DFT results

| Crystal | Case | experiment | Method | Remark | Result |
|---|---|---|---|---|---|
| CHC* + O* -> C2* + OH* on Ir (211) | - | - | harmonic transition-state theory on RPBE//rev-vdW-DF2 | - | log10 of the forward rate constant in s⁻¹ (200 °C, per site at unit coverages) -11.6; log10 of the forward rate constant in s⁻¹ (300 °C, per site at unit coverages) -7.3; log10 of the forward rate constant in s⁻¹ (400 °C, per site at unit coverages) -4.2; log10 of the backward rate constant in s⁻¹ (300 °C, per site at unit coverages) -2.9 |
| amorphous 1:2:1 indium-gallium-zinc oxide | Ga atom (neighbours O at 1.82, 1.82, 1.85 and 1.86 Å; nearest metal In at 2.81 Å; 2.46 Å from the defect) at interstitial H (charge 0; as unbonded H; nearest metals Zn at 2.3 Å, Ga at 2.5 Å, Zn at 2.7 Å, Ga at 2.7 Å and In at 2.7 Å) | - | HSE06 on r2SCAN geometries | a learned potential made the glass; this form is never the stable one in HSE06 | net s spin on the atom (in its PAW sphere) -0.003 electrons; net p spin on the atom (in its PAW sphere) -0.004 electrons; net d spin on the atom (in its PAW sphere) 0.001 electrons |
| Hf(NEtMe)4 adsorbed on hydroxylated α-Al2O3(0001), with 15.3 bridging OH per nm² | molecularly adsorbed at 0.73 per nm² | - | HSE06-D3//r2SCAN+rVV10 | not checked against measurements | adsorption energy (negative if bound) -1.24 eV |
| AlN | Al-site P, charge -1, spin 1/2, about Cs symmetry, nucleus: N with 1 P at 1.77 Å and 3 Al at 1.88 to 1.95 Å, 1.77 Å from the atom with the most spin, mean of 2 alike | - | PBEsol on HSE06 geometries | this charge is never the stable one | isotropic ¹⁴N hyperfine coupling a -0.30 MHz; axial ¹⁴N hyperfine coupling b (A∥ = a + 2b) 2.34 MHz; quadrupole coupling eQVzz/h of ¹⁴N 1.75 MHz; net spin on the atom (in its Voronoi cell) 0.051 electrons |
| the aqueous cleavage of the Si-N bond of SiF3-NHSiH3 (a cluster model of silicon nitride) by HCl | 3 further explicit waters, etchant at 1 mol/L, its parts already together, an alternative to the lowest path found, associative path | - | r2SCAN-D4/SMD//B3LYP-D4 | this method missed its lab check; ωB97M-V's Si-N barriers are far below those from measured etch rates | Gibbs energy barrier at 25 °C (largest rise from the reactants or any minimum reached first) 63.8 kJ/mol |
| clean Co(0001) surface | reaction CoCp2 → C10H9Co* + H* (by C-H scission; CoCp2 = bis(cyclopentadienyl)cobalt) at a full inhibitor layer of acetylacetone (enol) (bound by Hacac → C5H7O2* + ½ H2; 2.7 per nm²), 1.47 nm² supercell, gas pressure 10 Pa | - | transition-state theory on rev-vdW-DF2//r2SCAN+rVV10 | not checked against measurements; its electronic state is in doubt; the inhibitors move aside, over an unknown barrier; with estimated vibrations | log10 of the net rate per site in s⁻¹, ignoring competing reactions (150 °C) -23.2; log10 of the net rate per site in s⁻¹, ignoring competing reactions (250 °C) -19.1; log10 of the net rate per site in s⁻¹, ignoring competing reactions (350 °C) -16.2 |
| isolated neutral Si–Ar atom pair | lowest electronic state found, interaction energy divided by the bare nuclear Coulomb repulsion | - | scalar-relativistic r2SCAN | not checked against measurements | screening function (1.6 Å apart) 0.00291; screening function (1.8 Å apart) 0.00146; screening function (2 Å apart) 0.000719; screening function (2.2 Å apart) 0.000339; screening function (2.4 Å apart) 0.000140; screening function (2.6 Å apart) 3.67e-05 |
| HCl on OH-terminated hexagonal La2O3(0001) with 10.0 OH per square nanometre | coverage 0.83 per nm², reacted: split into Cl (on La) and H (on O), 1 Cl-H bond opened | - | RPBE-D3//r2SCAN+rVV10 | not checked against measurements; one of several forms of this termination; the surface is metastable, as it has a lower form; other products may be lower | reactive adsorption energy from the gas (negative if exothermic) -2.01 eV |
| gaseous WCl5(AsH3) | name: (arsine)pentachlorotungsten | - | ωB97X-D3(BJ) | - | shortest W-Cl distance (center to ligand) 2.263 Å; longest W-Cl distance (center to ligand) 2.318 Å; W-As distance 2.629 Å; smallest As-W-Cl angle 76 degrees; largest As-W-Cl angle 175 degrees; smallest Cl-W-Cl angle 89 degrees |
| CpH on the Ni/Si-terminated NiSi(111) surface | - | - | optB88-vdW//rev-vdW-DF2 | the same calculation in rev-vdW-DF2 missed its lab check | adsorption energy (negative if bound) -1.89 eV; formation energy (against CH4(g) and H2(g)) 4.08 eV |
| pseudomorphic Mo overlayer on Ru(0001) at 1 ML coverage | - | - | r2SCAN+rVV10 | the added element's arrangement is assumed | work function 5.16 eV |
| N on O's site in amorphous In-Ga-Zn oxide (In:Ga:Zn = 3:1:2) | at an O site originally bonded to Ga at 1.88 Å, Zn at 2.01 Å, In at 2.10 Å, In at 2.16 Å | - | r2SCAN | a learned potential made the glass; not checked against measurements, and a related check on crystals missed; the RPA puts such levels lower in energy; one site in one model; may include the glass's own relaxation | transition level below conduction band (+1/-1) 0.39 eV |
| Ge | Fe at a substitutional site | Ge (Fd-3m): defect level above the valence band 0.47 eV (for Fe, double acceptor, second ionization), defect level below the conduction band 0.27 eV (for Fe, double acceptor, A2- state, resistivity) | r2SCAN with HSE06 band edges | an unsure finite-size correction; spin-orbit coupling matters here, and is left out; less sure for a partly filled d or f shell; a charge may not be stable; this method missed its lab check | transition level above valence band (-1/-2) 0.72 eV; transition level below conduction band (-1/-2) 0.04 eV |
| amorphous In-Zn oxide (In:Zn = 1:1) | In atom (with a share of the trapped electrons; neighbours O at 2.10, 2.13, 2.19 and 2.21 Å; nearest metal Zn at 2.91 Å; 2.13 Å from the defect) at an O vacancy holding one H (charge -1; as H on metal; the missing O was bonded to 4 In; nearest metals In at 1.9 Å, In at 2.1 Å, In at 2.3 Å, In at 2.6 Å and Zn at 3.1 Å) | - | r2SCAN | a learned potential made the glass; it may ionize in a larger cell; metals trap two of the electrons, and in HSE06 such forms are almost never as stable as charge +1 | gain of s electrons in the atom's sphere (relative to the same atom without the defect) 0.05 |
| gaseous MeCpH | name: 1-methylcyclopentadiene | - | binary-encounter-Bethe (BEB) theory on Hartree-Fock orbitals with an ωB97M-V threshold | not checked against measurements | electron energy at the peak of the ionization cross section 74 eV |
| HfF4(100) surface | reaction Hf* + CO(g) → Hf(CO)* at a top Hf atom (originally bonded to 6 F), in-plane supercell area: 1.52 nm2 | - | RPBE//r2SCAN+rVV10 | not checked against measurements | reaction energy of the ligand's uptake 0.09 eV |